crystal  space group  theory  result
Rb2BiNbO6  No. 99  the study of doping limits (r2SCAN, against HSE06's band edges)  Fermi-level limit for hole doping, measured upward from the top of the valence band 1.67 eV; n-type dopability limit below the conduction-band minimum (CBM) -1.86 eV
RbYSe2  No. 166  the study of doping limits (r2SCAN, against HSE06's band edges)  Fermi-level limit for hole doping, measured upward from the top of the valence band -0.31 eV; n-type dopability limit below the conduction-band minimum (CBM) -0.84 eV
Lu3Sb5O12  No. 217  the study of doping limits (r2SCAN, against HSE06's band edges)  Fermi-level limit for hole doping, measured upward from the top of the valence band 1.00 eV; n-type dopability limit below the conduction-band minimum (CBM) 1.19 eV
HgSc2HfS6  No. 12  the study of doping limits (r2SCAN, against HSE06's band edges)  Fermi-level limit for hole doping, measured upward from the top of the valence band 0.92 eV; n-type dopability limit below the conduction-band minimum (CBM) 0.87 eV; min(n-type doping limit below CBM, p-type doping limit above VBM) 0.87 eV